hydrogen interstitial (H_i) in low-density amorphous InGaZnO4, density 5.53 g/cc (realization no. 1 of the 168-atom cell, electron chemical potential at the CBM, atomic reference ½H2) was studied in r2SCAN (remark: a learned potential made the glass; not checked against measurements; includes a lasting rearrangement of the glass), where its E_form at the most stable site (OH beside 2 trapped e⁻, q = -1) equals 0.07 eV.